Simulation summary

Q: What does DFT (r2SCAN) give for ScHf2Zn9 in R-3m?
A: The average volume per atom is 15.8 A^3/atom.

Q: What does DFT (r2SCAN) give for Ga3Zn2Ba4 in C2/m, No. 12?
A: The average volume per atom is 31.3 A^3/atom.

Q: What does DFT (r2SCAN) give for Zn8Cu in I4/mmm, No. 139?
A: The average volume per atom is 13.8 A^3/atom.

Task: estimate the r2SCAN+rVV10 result for Cs4SeS in P4/mmm, No. 123.
Answer: average volume per atom 46.1 A^3/atom

Q: What does r2SCAN+rVV10 give for AgCaTeBr in R-3m, No. 166?
A: The average volume per atom is 29.1 A^3/atom.

Q: What does DFT (r2SCAN) give for TbOCl in P4/nmm?
A: The average volume per atom is 17.0 A^3/atom.

Task: estimate the DFT (r2SCAN) result for TaNb2Mn in I4/mmm.
Answer: average volume per atom 16.1 A^3/atom

Task: estimate the DFT (r2SCAN) result for V2PuRbO8 in C2/m, No. 12.
Answer: average volume per atom 18.4 A^3/atom

Q: What does DFT (r2SCAN) give for Ga2Cu3Y in Cmmm, No. 65?
A: The average volume per atom is 15.4 A^3/atom.

Q: What does r2SCAN+rVV10 give for AuPSe4 in P-1?
A: The average volume per atom is 28.6 A^3/atom.

Task: estimate the DFT (r2SCAN) result for InZn3Sr2 in Cm, No. 8.
Answer: average volume per atom 25.3 A^3/atom

Task: estimate the DFT (r2SCAN) result for Al7Cu2Sr3 in R-3m, No. 166.
Answer: average volume per atom 20.7 A^3/atom

Task: estimate the DFT (r2SCAN) result for Ga2PdV in P4/mmm, No. 123.
Answer: average volume per atom 14.4 A^3/atom

Task: estimate the DFT (r2SCAN) result for PbTlRbF6 in P312, No. 149.
Answer: average volume per atom 21.2 A^3/atom

Q: What does r2SCAN+U+rVV10 give for VNiCsBr6 in C2, No. 5?
A: The average volume per atom is 33.9 A^3/atom.

Task: estimate the DFT (r2SCAN) result for Ti6Ru7Al16 in Fm-3m.
Answer: average volume per atom 15.2 A^3/atom

Task: estimate the DFT (r2SCAN) result for Nb3W2Mo2 in R-3m.
Answer: average volume per atom 16.6 A^3/atom

Q: What does DFT (r2SCAN) give for Ti8NiCu3 in P4/mmm?
A: The average volume per atom is 15.0 A^3/atom.

Q: What does r2SCAN+U give for PaMnCo2O6 in P1, No. 1?
A: The average volume per atom is 11.8 A^3/atom.

Task: estimate the r2SCAN+rVV10 result for Bi2La4SbP in P2/m, No. 10.
Answer: average volume per atom 33.7 A^3/atom

Task: estimate the r2SCAN+rVV10 result for C18H14Cl2PdS2 in P-1, No. 2.
Answer: average volume per atom 11.6 A^3/atom

Q: What does r2SCAN+rVV10 give for CuRb5Cl6 in C2/m, No. 12?
A: The average volume per atom is 33.2 A^3/atom.

Q: What does r2SCAN+rVV10 give for C12H8Cl2N4Ni in P21/c, No. 14?
A: The average volume per atom is 11.7 A^3/atom.

Q: What does DFT (r2SCAN) give for PdCe2Si3 in P6/mmm, No. 191?
A: The average volume per atom is 21.0 A^3/atom.

Task: estimate the r2SCAN+rVV10 result for Y3Ag4ScS8 in R-3m.
Answer: average volume per atom 20.6 A^3/atom

Q: What does DFT (r2SCAN) give for Pt6PdMn5 in Immm, No. 71?
A: The average volume per atom is 14.8 A^3/atom.

Q: What does DFT (r2SCAN) give for Nb2SrNaO6F in I-4m2, No. 119?
A: The average volume per atom is 14.7 A^3/atom.

Task: estimate the r2SCAN+U result for NiAgLiF4 in Imma, No. 74.
Answer: average volume per atom 12.5 A^3/atom

Task: estimate the r2SCAN+rVV10 result for SrKSbS4 in P21/m, No. 11.
Answer: average volume per atom 28.5 A^3/atom

Task: estimate the DFT (r2SCAN) result for OsLa6O12 in R-3, No. 148.
Answer: average volume per atom 16.0 A^3/atom

Task: estimate the DFT (r2SCAN) result for Ir4Rh5 in I4/mmm, No. 139.
Answer: average volume per atom 13.9 A^3/atom

Task: estimate the DFT (r2SCAN) result for BaHfP2O8 in C2/m, No. 12.
Answer: average volume per atom 14.9 A^3/atom